Calculated properties

compound, space group, system, theory, result
GaZn2Cu4Mg, No. 123, -, MACE-MPA-0 (machine-learned potential), "single-crystal elastic constant C44 68.46 GPa; Voigt-Reuss-Hill Poisson ratio ν_VRH 0.375; v_L (polycrystal) 4.216 km/s; speed of sound (shear waves, polycrystal) 1.887 km/s; Debye temperature (elastic) 265.2 K"
NiCsH, No. 63, on the lattice of FrNiH, DFT-PBEsol, electronic density of states near the Fermi level (within about 0.2 eV) 0.388 states/eV per atom
CoPtGe, F-43m, on the lattice of RhPtGe, DFT-HSE06, electronic density of states near the Fermi level (within about 0.2 eV) 0.405 states/eV per atom; spin polarization around the Fermi energy -11.69 %; highest spin moment of any atom 1.769 μB
SnCaS3, No. 62, -, DFT-r2SCAN, minimum optical phonon frequency ω_min at the Γ point (imaginary modes negative) -43.39 1/cm